Relaxed structures from a DFT study of P on C's site at the Si core of the Frank partial of vacancy type in SiC (P63mc)

They can include metastable forms and reference structures, such as a clean host or a free molecule. Learned potentials proposed many of the starting structures, and made any amorphous part.

The defect in the perfect supercell (C383PSi384, charge +1), relaxed in r2SCAN:
768
Lattice="15.992 -20.1532 0 15.992 20.1532 0 0 0 12.3107" pbc="T T T"
C 17.769 -15.733 0
C 10.66 -13.226 0
C 15.992 -13.222 0
Si 14.213 -12.59 0
Si 19.548 -12.591 -0.001
C 8.884 -10.701 0
C 14.215 -10.698 0
C 19.546 -10.699 0
Si 10.661 -10.076 0
Si 15.992 -10.074 0
Si 21.324 -10.075 0
C 10.662 -8.188 0
C 15.992 -8.187 0
C 21.323 -8.188 0
Si 7.111 -7.562 -0.001
Si 12.439 -7.557 0
Si 17.769 -7.556 0
Si 23.099 -7.558 0
C 7.113 -5.666 -0.001
C 12.44 -5.663 0
C 17.769 -5.663 0
C 23.099 -5.663 0
Si 10.665 -5.04 0
Si 15.993 -5.039 0
Si 21.321 -5.039 0
Si 26.65 -5.042 0
C 5.339 -3.156 0
C 10.665 -3.151 0
C 15.993 -3.151 0
C 21.322 -3.151 0
C 26.651 -3.151 0
Si 8.892 -2.521 -0.001
Si 14.217 -2.52 0
Si 19.544 -2.52 0
Si 24.871 -2.521 0
C 14.217 -0.625 0
C 19.544 -0.626 0
C 24.871 -0.625 0
Si 10.67 -0.001 -0.001
Si 15.993 -0.002 0
Si 21.319 -0.002 0
Si 26.641 0 -0.001
C 10.666 1.887 0
C 15.993 1.886 0
C 21.321 1.887 0
C 26.649 1.888 0
Si 12.443 2.518 0
Si 17.769 2.517 0
Si 23.096 2.519 0
C 7.113 4.417 -0.001
C 12.44 4.412 0
C 17.769 4.412 0
C 23.099 4.413 0
C 28.429 4.417 -0.001
Si 10.665 5.037 0
Si 15.993 5.034 0
Si 21.321 5.036 0
Si 26.649 5.041 0
C 10.662 6.925 0
C 15.992 6.923 0
C 21.323 6.924 0
Si 8.886 7.558 0
Si 14.215 7.552 0
Si 19.546 7.553 0
Si 24.875 7.558 0
C 14.214 9.447 0
C 19.547 9.448 -0.001
C 8.884 9.452 0
Si 10.661 10.073 0
Si 15.992 10.066 -0.001
C 10.66 11.963 0
Si 12.436 12.589 0
C 12.437 14.487 0
Si 15.087 -17.618 1.539
C 15.102 -15.732 1.539
Si 13.322 -15.108 1.539
Si 18.662 -15.105 1.539
C 13.326 -13.223 1.539
C 18.658 -13.222 1.539
Si 11.547 -12.593 1.539
Si 16.881 -12.59 1.539
C 11.549 -10.7 1.539
C 16.881 -10.698 1.539
C 22.212 -10.699 1.539
Si 7.996 -10.079 1.539
Si 13.326 -10.074 1.539
Si 18.658 -10.074 1.539
C 7.997 -8.191 1.539
C 13.327 -8.188 1.539
C 18.657 -8.187 1.539
C 23.988 -8.189 1.539
Si 9.775 -7.558 1.539
Si 15.104 -7.556 1.539
Si 20.434 -7.557 1.539
Si 25.764 -7.56 1.539
C 9.776 -5.664 1.539
C 15.104 -5.662 1.539
C 20.434 -5.663 1.539
C 25.764 -5.664 1.539
Si 8.001 -5.042 1.539
Si 13.329 -5.039 1.539
Si 18.657 -5.039 1.539
Si 23.986 -5.04 1.539
C 2.696 -3.203 1.539
C 8.002 -3.152 1.539
C 13.329 -3.151 1.539
C 18.657 -3.151 1.539
C 23.986 -3.151 1.539
C 29.318 -3.149 1.539
Si 6.23 -2.523 1.539
Si 11.554 -2.52 1.539
Si 16.881 -2.52 1.539
Si 22.208 -2.52 1.539
Si 27.534 -2.521 1.539
P 0.89 -0.625 1.539
C 6.234 -0.625 1.539
C 11.554 -0.625 1.539
C 16.881 -0.626 1.539
C 22.208 -0.626 1.539
C 27.535 -0.625 1.539
Si 8.013 0.001 1.539
Si 13.331 -0.002 1.539
Si 18.656 -0.002 1.539
Si 23.981 -0.001 1.539
Si 29.301 0.006 1.539
Si 2.913 0.09 1.539
C 2.698 1.935 1.539
C 8.003 1.89 1.539
C 13.329 1.887 1.539
C 18.657 1.887 1.539
C 23.985 1.888 1.539
C 29.314 1.89 1.539
Si 9.781 2.52 1.539
Si 15.106 2.517 1.539
Si 20.433 2.518 1.539
Si 25.759 2.521 1.539
Si 4.478 2.557 1.539
C 4.454 4.435 1.539
C 9.776 4.414 1.539
C 15.104 4.412 1.539
C 20.434 4.412 1.539
C 25.764 4.414 1.539
Si 8.002 5.041 1.539
Si 13.329 5.035 1.539
Si 18.657 5.034 1.539
Si 23.985 5.038 1.539
C 7.998 6.928 1.539
C 13.327 6.924 1.539
C 18.657 6.923 1.539
C 23.988 6.926 1.539
Si 6.222 7.562 1.539
Si 11.55 7.555 1.539
Si 16.881 7.552 1.539
Si 22.21 7.555 1.539
C 11.549 9.449 1.539
C 16.881 9.447 1.539
C 22.212 9.45 1.539
Si 7.997 10.076 1.539
Si 13.325 10.068 1.539
Si 18.659 10.066 1.539
C 13.324 11.958 1.539
C 18.66 11.956 1.539
Si 15.1 12.578 1.539
Si 20.443 12.578 1.539
C 15.1 14.474 1.539
C 20.451 14.47 1.539
Si 13.323 15.106 1.539
Si 18.68 15.064 1.539
Si 16.88 17.37 1.539
C 15.976 -18.218 3.104
Si 17.776 -17.619 3.089
C 17.769 -15.733 3.078
Si 15.99 -15.105 3.08
C 10.66 -13.226 3.078
C 15.992 -13.222 3.078
C 21.325 -13.221 3.08
Si 14.213 -12.59 3.078
Si 19.548 -12.59 3.079
C 8.884 -10.701 3.078
C 14.215 -10.698 3.078
C 19.546 -10.699 3.078
Si 10.661 -10.076 3.078
Si 15.992 -10.074 3.078
Si 21.324 -10.075 3.078
C 10.662 -8.188 3.078
C 15.992 -8.187 3.078
C 21.323 -8.188 3.078
Si 7.111 -7.562 3.078
Si 12.439 -7.557 3.078
Si 17.769 -7.556 3.078
Si 23.099 -7.558 3.078
C 7.113 -5.666 3.079
C 12.44 -5.663 3.078
C 17.769 -5.663 3.078
C 23.099 -5.663 3.078
Si 5.339 -5.048 3.079
Si 10.665 -5.04 3.078
Si 15.993 -5.039 3.078
Si 21.321 -5.039 3.078
Si 26.65 -5.042 3.078
C 5.339 -3.156 3.078
C 10.665 -3.151 3.078
C 15.993 -3.151 3.078
C 21.322 -3.151 3.078
C 26.651 -3.151 3.078
Si 3.569 -2.533 3.081
Si 8.892 -2.521 3.078
Si 14.217 -2.52 3.078
Si 19.544 -2.52 3.078
Si 24.871 -2.521 3.078
C 3.604 -0.626 3.102
C 8.892 -0.625 3.079
C 14.217 -0.625 3.078
C 19.544 -0.626 3.078
C 24.871 -0.625 3.078
C 30.16 -0.626 3.106
Si 5.379 0.003 3.096
Si 10.67 -0.001 3.078
Si 15.993 -0.002 3.078
Si 21.319 -0.002 3.078
Si 26.641 0 3.079
C 5.343 1.893 3.079
C 10.666 1.887 3.078
C 15.993 1.886 3.078
C 21.321 1.887 3.078
C 26.649 1.888 3.079
Si 7.122 2.525 3.08
Si 12.443 2.518 3.078
Si 17.769 2.517 3.078
Si 23.096 2.519 3.078
Si 28.421 2.525 3.081
C 7.113 4.417 3.079
C 12.44 4.412 3.078
C 17.769 4.412 3.078
C 23.099 4.413 3.078
C 28.429 4.417 3.079
Si 5.34 5.049 3.082
Si 10.665 5.037 3.078
Si 15.993 5.034 3.078
Si 21.321 5.036 3.078
Si 26.649 5.041 3.078
C 10.662 6.925 3.078
C 15.992 6.923 3.078
C 21.323 6.924 3.078
Si 8.886 7.558 3.078
Si 14.215 7.552 3.078
Si 19.546 7.553 3.078
Si 24.875 7.558 3.078
C 14.214 9.447 3.078
C 19.547 9.448 3.078
C 8.884 9.452 3.078
Si 10.661 10.073 3.078
Si 15.992 10.066 3.078
Si 21.324 10.069 3.079
C 10.66 11.963 3.078
C 15.991 11.956 3.079
C 21.326 11.958 3.08
Si 12.436 12.589 3.078
Si 17.771 12.578 3.08
C 12.437 14.488 3.078
C 17.77 14.475 3.08
Si 15.98 15.063 3.096
C 15.975 16.95 3.103
Si 14.203 17.62 3.086
Si 31.859 0.09 3.286
Si 15.084 -17.594 4.642
C 15.097 -15.717 4.625
Si 13.318 -15.102 4.619
Si 18.66 -15.108 4.619
C 13.324 -13.219 4.617
C 18.658 -13.223 4.617
Si 11.546 -12.591 4.617
Si 16.881 -12.589 4.617
C 11.549 -10.698 4.617
C 16.881 -10.698 4.617
C 22.212 -10.699 4.617
Si 7.996 -10.079 4.617
Si 13.326 -10.074 4.617
Si 18.658 -10.074 4.617
C 7.997 -8.19 4.617
C 13.327 -8.187 4.617
C 18.657 -8.187 4.617
C 23.988 -8.189 4.617
Si 9.775 -7.558 4.617
Si 15.104 -7.556 4.617
Si 20.434 -7.557 4.617
Si 25.763 -7.56 4.617
C 9.776 -5.664 4.617
C 15.104 -5.662 4.617
C 20.434 -5.663 4.617
C 25.764 -5.664 4.616
Si 8.001 -5.042 4.618
Si 13.328 -5.039 4.617
Si 18.657 -5.039 4.617
Si 23.985 -5.04 4.617
C 8.002 -3.152 4.617
C 13.329 -3.151 4.617
C 18.657 -3.151 4.616
C 23.986 -3.151 4.616
C 29.313 -3.157 4.621
C 2.665 -3.148 4.615
Si 6.23 -2.523 4.62
Si 11.554 -2.52 4.617
Si 16.881 -2.52 4.617
Si 22.208 -2.52 4.616
Si 27.532 -2.524 4.62
C 6.241 -0.627 4.628
C 11.554 -0.625 4.617
C 16.881 -0.626 4.616
C 22.207 -0.626 4.616
C 27.518 -0.627 4.626
Si 2.673 0.006 4.625
Si 8.015 0 4.622
Si 13.331 -0.002 4.617
Si 18.656 -0.002 4.616
Si 23.981 -0.001 4.617
Si 29.275 0.004 4.643
C 2.667 1.89 4.618
C 8.003 1.888 4.619
C 13.329 1.887 4.617
C 18.657 1.886 4.616
C 23.984 1.888 4.617
C 29.309 1.894 4.623
Si 4.451 2.525 4.619
Si 9.781 2.52 4.618
Si 15.106 2.517 4.617
Si 20.432 2.518 4.616
Si 25.758 2.521 4.617
C 4.444 4.417 4.616
C 9.776 4.414 4.617
C 15.105 4.412 4.617
C 20.434 4.412 4.617
C 25.763 4.415 4.617
Si 8.001 5.04 4.618
Si 13.329 5.035 4.617
Si 18.657 5.035 4.617
Si 23.985 5.038 4.617
C 7.998 6.927 4.617
C 13.327 6.924 4.617
C 18.658 6.923 4.617
C 23.987 6.926 4.617
Si 6.222 7.562 4.618
Si 11.55 7.555 4.617
Si 16.881 7.552 4.617
Si 22.21 7.555 4.617
C 11.549 9.449 4.617
C 16.881 9.447 4.617
C 22.212 9.449 4.618
Si 7.997 10.076 4.617
Si 13.325 10.068 4.617
Si 18.658 10.068 4.618
C 13.323 11.957 4.617
C 18.659 11.958 4.619
Si 15.099 12.577 4.622
Si 20.436 12.589 4.617
C 15.094 14.468 4.629
C 20.435 14.488 4.616
Si 13.32 15.104 4.621
Si 18.659 15.106 4.617
Si 16.877 17.62 4.626
C 0.886 -0.626 4.663
C 15.987 -18.259 6.16
Si 17.768 -17.627 6.159
C 17.767 -15.735 6.155
Si 15.992 -15.101 6.16
C 10.659 -13.225 6.156
C 15.993 -13.218 6.157
C 21.324 -13.226 6.156
Si 14.214 -12.589 6.156
Si 19.548 -12.592 6.156
C 8.884 -10.701 6.156
C 14.215 -10.697 6.156
C 19.546 -10.699 6.155
Si 10.661 -10.076 6.156
Si 15.992 -10.073 6.155
Si 21.323 -10.075 6.156
C 10.662 -8.188 6.156
C 15.992 -8.187 6.155
C 21.322 -8.188 6.156
Si 7.109 -7.56 6.156
Si 12.439 -7.557 6.156
Si 17.769 -7.556 6.155
Si 23.099 -7.558 6.155
C 7.109 -5.664 6.155
C 12.44 -5.663 6.156
C 17.77 -5.662 6.155
C 23.098 -5.664 6.155
Si 5.334 -5.042 6.156
Si 10.665 -5.04 6.156
Si 15.993 -5.039 6.155
Si 21.321 -5.039 6.155
Si 26.648 -5.043 6.156
C 5.332 -3.151 6.155
C 10.665 -3.151 6.156
C 15.993 -3.151 6.155
C 21.321 -3.151 6.155
C 26.648 -3.153 6.157
Si 3.558 -2.521 6.157
Si 8.891 -2.521 6.156
Si 14.218 -2.52 6.155
Si 19.544 -2.52 6.155
Si 24.869 -2.521 6.156
C 3.558 -0.625 6.156
C 8.894 -0.626 6.159
C 14.218 -0.626 6.155
C 19.544 -0.626 6.155
C 24.865 -0.626 6.158
C 30.199 -0.624 6.161
Si 5.34 0 6.158
Si 10.671 -0.001 6.157
Si 15.994 -0.002 6.155
Si 21.318 -0.002 6.155
Si 26.634 0.001 6.161
Si 31.975 0.004 6.188
C 5.334 1.888 6.156
C 10.666 1.887 6.156
C 15.993 1.886 6.155
C 21.32 1.887 6.155
C 26.645 1.889 6.157
Si 7.114 2.521 6.156
Si 12.443 2.518 6.156
Si 17.769 2.517 6.155
Si 23.095 2.519 6.155
Si 28.416 2.527 6.16
C 7.109 4.414 6.155
C 12.44 4.412 6.156
C 17.769 4.412 6.155
C 23.098 4.413 6.155
C 28.425 4.419 6.157
Si 5.334 5.041 6.156
Si 10.665 5.037 6.156
Si 15.993 5.034 6.155
Si 21.321 5.036 6.155
Si 26.647 5.042 6.156
C 10.662 6.925 6.156
C 15.992 6.923 6.155
C 21.322 6.924 6.156
Si 8.886 7.558 6.156
Si 14.216 7.553 6.155
Si 19.546 7.553 6.156
Si 24.874 7.558 6.156
C 14.215 9.448 6.155
C 19.547 9.448 6.156
C 8.884 9.451 6.156
Si 10.661 10.073 6.156
Si 15.993 10.067 6.156
Si 21.323 10.072 6.156
C 10.659 11.962 6.156
C 15.993 11.956 6.158
C 21.324 11.963 6.156
Si 12.435 12.589 6.156
Si 17.769 12.588 6.156
C 12.433 14.485 6.157
C 17.768 14.488 6.155
Si 15.989 15.102 6.159
C 15.986 16.996 6.158
Si 14.208 17.629 6.159
Si 15.095 -17.622 7.695
C 15.1 -15.731 7.695
Si 13.321 -15.107 7.694
Si 18.659 -15.11 7.694
C 13.325 -13.222 7.694
C 18.658 -13.224 7.694
Si 11.547 -12.592 7.694
Si 16.882 -12.587 7.694
C 11.55 -10.699 7.694
C 16.882 -10.696 7.694
C 22.211 -10.701 7.694
Si 7.996 -10.078 7.694
Si 13.326 -10.074 7.694
Si 18.658 -10.073 7.694
C 7.997 -8.189 7.694
C 13.327 -8.187 7.694
C 18.658 -8.187 7.694
C 23.987 -8.189 7.694
Si 9.774 -7.558 7.694
Si 15.104 -7.556 7.694
Si 20.434 -7.556 7.694
Si 25.762 -7.561 7.694
C 9.774 -5.663 7.694
C 15.105 -5.662 7.694
C 20.434 -5.663 7.694
C 25.761 -5.665 7.694
Si 7.999 -5.041 7.694
Si 13.329 -5.039 7.694
Si 18.657 -5.039 7.694
Si 23.984 -5.041 7.694
C 2.665 -3.151 7.694
C 7.999 -3.151 7.694
C 13.329 -3.151 7.694
C 18.657 -3.151 7.694
C 23.984 -3.152 7.694
C 29.313 -3.154 7.694
Si 6.224 -2.521 7.694
Si 11.555 -2.52 7.694
Si 16.881 -2.52 7.694
Si 22.207 -2.52 7.694
Si 27.534 -2.522 7.694
C 0.891 -0.628 7.694
C 6.224 -0.625 7.694
C 11.557 -0.626 7.694
C 16.881 -0.626 7.694
C 22.204 -0.626 7.694
C 27.532 -0.625 7.695
Si 2.67 0.001 7.694
Si 8.005 -0.001 7.694
Si 13.332 -0.002 7.694
Si 18.656 -0.002 7.694
Si 23.976 -0.001 7.694
Si 29.303 0.003 7.695
C 2.666 1.889 7.694
C 8 1.887 7.694
C 13.33 1.887 7.694
C 18.657 1.886 7.694
C 23.982 1.888 7.694
C 29.312 1.892 7.695
Si 4.446 2.522 7.694
Si 9.779 2.519 7.694
Si 15.106 2.517 7.694
Si 20.432 2.518 7.694
Si 25.755 2.523 7.694
C 4.443 4.415 7.694
C 9.775 4.413 7.694
C 15.105 4.412 7.694
C 20.434 4.412 7.694
C 25.761 4.416 7.694
Si 8 5.039 7.694
Si 13.329 5.035 7.694
Si 18.657 5.034 7.694
Si 23.983 5.039 7.694
C 7.997 6.926 7.694
C 13.327 6.924 7.694
C 18.658 6.923 7.694
C 23.987 6.926 7.694
Si 6.221 7.559 7.694
Si 11.551 7.555 7.694
Si 16.881 7.552 7.694
Si 22.21 7.556 7.694
C 11.55 9.45 7.694
C 16.882 9.446 7.694
C 22.211 9.451 7.694
Si 7.996 10.076 7.694
Si 13.326 10.07 7.694
Si 18.658 10.07 7.694
C 13.325 11.96 7.694
C 18.658 11.962 7.694
Si 15.102 12.586 7.694
Si 20.435 12.592 7.694
C 15.1 14.483 7.694
C 20.434 14.489 7.694
Si 13.322 15.107 7.694
Si 18.659 15.109 7.694
Si 16.879 17.627 7.694
C 15.987 -18.259 9.229
Si 17.768 -17.627 9.23
C 17.767 -15.736 9.233
Si 15.992 -15.101 9.229
C 10.66 -13.225 9.233
C 15.993 -13.218 9.232
C 21.324 -13.226 9.233
Si 14.214 -12.589 9.233
Si 19.548 -12.592 9.233
C 8.884 -10.701 9.233
C 14.215 -10.697 9.233
C 19.546 -10.699 9.233
Si 10.661 -10.076 9.233
Si 15.992 -10.073 9.233
Si 21.323 -10.075 9.233
C 10.662 -8.188 9.233
C 15.992 -8.187 9.233
C 21.322 -8.188 9.233
Si 7.109 -7.56 9.233
Si 12.439 -7.557 9.233
Si 17.769 -7.556 9.233
Si 23.099 -7.558 9.233
C 7.109 -5.664 9.233
C 12.44 -5.663 9.233
C 17.77 -5.662 9.233
C 23.098 -5.664 9.233
Si 5.334 -5.042 9.233
Si 10.665 -5.04 9.233
Si 15.993 -5.039 9.233
Si 21.321 -5.039 9.233
Si 26.648 -5.043 9.232
C 5.332 -3.151 9.233
C 10.665 -3.151 9.233
C 15.993 -3.151 9.233
C 21.321 -3.151 9.233
C 26.648 -3.153 9.232
Si 3.558 -2.521 9.231
Si 8.891 -2.521 9.232
Si 14.218 -2.52 9.233
Si 19.544 -2.52 9.233
Si 24.869 -2.521 9.232
C 3.558 -0.625 9.232
C 8.895 -0.626 9.23
C 14.218 -0.626 9.233
C 19.544 -0.626 9.233
C 24.865 -0.626 9.231
C 30.199 -0.625 9.228
Si 5.34 0 9.23
Si 10.671 -0.001 9.231
Si 15.994 -0.002 9.233
Si 21.318 -0.002 9.234
Si 26.634 0.001 9.227
Si 31.975 0.004 9.2
C 5.334 1.888 9.233
C 10.666 1.887 9.232
C 15.993 1.886 9.233
C 21.32 1.887 9.233
C 26.645 1.889 9.232
Si 7.115 2.521 9.232
Si 12.443 2.518 9.233
Si 17.769 2.517 9.233
Si 23.095 2.519 9.233
Si 28.417 2.527 9.229
C 7.109 4.414 9.233
C 12.44 4.412 9.233
C 17.769 4.412 9.233
C 23.098 4.413 9.233
C 28.425 4.419 9.232
Si 5.334 5.041 9.232
Si 10.665 5.037 9.232
Si 15.993 5.034 9.233
Si 21.321 5.036 9.233
Si 26.647 5.042 9.233
C 10.662 6.925 9.233
C 15.992 6.923 9.233
C 21.322 6.924 9.233
Si 8.886 7.558 9.233
Si 14.216 7.553 9.233
Si 19.546 7.553 9.233
Si 24.874 7.558 9.233
C 14.215 9.448 9.233
C 19.547 9.448 9.232
C 8.884 9.451 9.233
Si 10.661 10.073 9.233
Si 15.993 10.067 9.232
Si 21.323 10.072 9.233
C 10.659 11.962 9.233
C 15.993 11.956 9.231
C 21.324 11.963 9.233
Si 12.435 12.589 9.232
Si 17.769 12.588 9.233
C 12.433 14.485 9.231
C 17.768 14.488 9.233
Si 15.989 15.102 9.229
C 15.986 16.996 9.231
Si 14.208 17.629 9.23
Si 15.084 -17.594 10.747
C 0.886 -0.627 10.726
Si 29.275 0.003 10.746
C 15.097 -15.717 10.764
Si 13.318 -15.102 10.77
Si 18.66 -15.108 10.77
C 13.324 -13.219 10.772
C 18.658 -13.223 10.772
Si 11.546 -12.591 10.772
Si 16.881 -12.589 10.772
C 11.549 -10.698 10.772
C 16.881 -10.698 10.772
C 22.212 -10.699 10.771
Si 7.996 -10.079 10.771
Si 13.326 -10.074 10.772
Si 18.658 -10.074 10.772
C 7.997 -8.19 10.771
C 13.327 -8.187 10.772
C 18.657 -8.187 10.772
C 23.988 -8.189 10.772
Si 9.775 -7.558 10.772
Si 15.104 -7.556 10.772
Si 20.434 -7.557 10.772
Si 25.763 -7.56 10.772
C 9.776 -5.664 10.771
C 15.105 -5.662 10.772
C 20.434 -5.663 10.772
C 25.763 -5.664 10.772
Si 8.001 -5.042 10.771
Si 13.329 -5.039 10.772
Si 18.657 -5.039 10.772
Si 23.985 -5.04 10.772
C 8.002 -3.152 10.771
C 13.329 -3.151 10.772
C 18.657 -3.151 10.772
C 23.986 -3.151 10.772
C 29.313 -3.157 10.767
C 2.665 -3.148 10.774
Si 6.23 -2.523 10.769
Si 11.554 -2.52 10.772
Si 16.881 -2.52 10.772
Si 22.208 -2.52 10.772
Si 27.532 -2.524 10.769
C 6.242 -0.627 10.76
C 11.554 -0.625 10.771
C 16.881 -0.626 10.772
C 22.207 -0.626 10.772
C 27.518 -0.627 10.763
Si 2.674 0.006 10.763
Si 8.015 0 10.766
Si 13.331 -0.002 10.772
Si 18.656 -0.002 10.772
Si 23.981 -0.001 10.772
C 2.668 1.89 10.771
C 8.003 1.888 10.77
C 13.329 1.887 10.772
C 18.657 1.886 10.772
C 23.985 1.888 10.772
C 29.31 1.894 10.766
Si 4.451 2.525 10.77
Si 9.781 2.52 10.771
Si 15.106 2.517 10.772
Si 20.432 2.518 10.772
Si 25.758 2.521 10.771
C 4.444 4.417 10.773
C 9.776 4.414 10.771
C 15.105 4.412 10.772
C 20.434 4.412 10.772
C 25.763 4.415 10.772
Si 8.002 5.04 10.77
Si 13.329 5.035 10.772
Si 18.657 5.035 10.772
Si 23.985 5.038 10.772
C 7.998 6.927 10.771
C 13.327 6.924 10.772
C 18.658 6.923 10.772
C 23.988 6.926 10.772
Si 6.222 7.562 10.77
Si 11.55 7.554 10.772
Si 16.881 7.552 10.772
Si 22.21 7.555 10.771
C 11.549 9.449 10.772
C 16.881 9.447 10.771
C 22.212 9.449 10.771
Si 7.997 10.076 10.772
Si 13.325 10.068 10.772
Si 18.658 10.068 10.771
C 13.323 11.957 10.771
C 18.659 11.958 10.77
Si 15.099 12.577 10.766
Si 20.436 12.589 10.771
C 15.094 14.468 10.759
C 20.435 14.488 10.772
Si 13.32 15.104 10.768
Si 18.659 15.106 10.771
Si 16.877 17.62 10.762
Si 31.859 0.09 12.103
C 15.976 -18.218 12.286
Si 17.776 -17.619 12.3
Si 15.99 -15.105 12.309
C 21.325 -13.221 12.309
Si 5.339 -5.048 12.309
Si 3.569 -2.533 12.308
C 3.605 -0.626 12.287
C 8.893 -0.625 12.309
C 30.16 -0.626 12.283
Si 5.38 0.003 12.293
C 5.343 1.893 12.309
Si 7.123 2.525 12.308
Si 28.421 2.525 12.308
Si 5.34 5.049 12.307
Si 21.324 10.069 12.309
C 15.991 11.956 12.309
C 21.326 11.958 12.308
Si 17.77 12.578 12.308
C 17.77 14.475 12.309
Si 15.98 15.063 12.292
C 15.975 16.95 12.285
Si 14.203 17.62 12.303
